Simulation summary

trigonal Al3Rh2Ni (space group No. 164) / PBEsol / E_f -0.90 eV/atom
tetragonal Zn2Mg5O7 (space group No. 139), 10 GPa / r2SCAN / ΔV/V -4.942 %
trigonal Mo3S3Se2Te (space group No. 156) / r2SCAN+rVV10 (remark: doubtful: it includes the strain energy of another functional's geometry) / E_f -0.79 eV/atom
La6MnZnN2 (space group I4/mmm), -1.2% biaxial strain in the (110) plane / PBEsol / density of electronic states g(E) within roughly 0.2 eV on either side of the Fermi level 0.953 states/eV per atom / spin polarization around the Fermi energy -7.69 % / maximum local spin moment 3.684 μB / strain-induced change in total energy 1.990 meV/atom / mean in-plane stress σ_∥ (positive = tensile) -1.262 GPa